Computed values

Q: What does HSE give for an isolated sheet of Ga₆Te₂SSe₃ (remark: doubtful: it includes the strain energy of another functional's geometry)?
A: The energy of mixing from Ga2TeSe and Ga2SSe as such sheets is -9.946 meV/atom.

Q: What does PBEsol+D3 give for a sheet of Ga6TeS2Se3 (remark: doubtful: it includes the strain energy of another functional's geometry)?
A: The energy of mixing from Ga2TeSe and Ga2SSe as such sheets is -12.93 meV/atom.